First-principles data

With HSE06, we obtain for substitutional lead on the antimony site (Pb(Sb)) in stibnite S3Sb2 (space group Pnma) (on the 4c site with 6 S neighbours at a mean 2.84 Å) (remark: not checked against measurements) a highest stable charge of 1 e and a lowest stable charge of -1 e.
With r2SCAN+rVV10, we obtain for a single Br atom on free-standing graphene with a six-atom, one-ring hole whose 6 edge atoms are each terminated by one H (where it lands) a distance from the sheet's mid-plane of 2.03 Å, a Bader charge of Br of -0.64 e, a magnetic moment in the PAW sphere of Br of 0.00 μB, a shortest distance from the guest Br to the sheet's H of 2.69 Å, a largest displacement of an atom of the sheet of 0.04 Å and a net spin moment of 0.00 μB.
With r2SCAN, we obtain for an O atom (of a hydroxyl; neighbours In at 2.22 Å (which has 6 O), In at 2.25 Å (6 O), In at 2.27 Å (6 O); H at 0.985 Å; 0.98 Å from the defect) at interstitial H (charge +1; as a hydroxyl; nearest metals In at 2.4 Å, In at 2.7 Å, In at 2.8 Å, In at 2.9 Å and In at 3.7 Å) in amorphous In2O3 (remark: such values missed their lab check; a learned potential made the glass) a quadrupole coupling C_Q of ¹⁷O of -4.48 MHz and a field-gradient asymmetry η of 0.26.
With PBEsol ΔSCF on r2SCAN+rVV10 geometries, we obtain for a C atom (in C8H20N3W; bonded to N and 3 C; one of 2 alike) of the adsorbed product of the step N-W(NtBu)2(NMe2)* + NH3 → N-W(NtBu)2(NH2)* + HNMe2 (earlier: W(NtBu)2(NMe2)2 binds at N-H and loses NMe2 as HNMe2) on β-Si3N4(0001) surface with 6.0 NH2 and 6.0 NH groups per nm² (coverage 0.67 per nm²) (remark: its lab check passed, but had no case like this; the product may have lower forms) a core-level C 1s binding energy (from the vacuum level of the adsorbate-free surface, calibrated to one measured line) of 290.24 eV.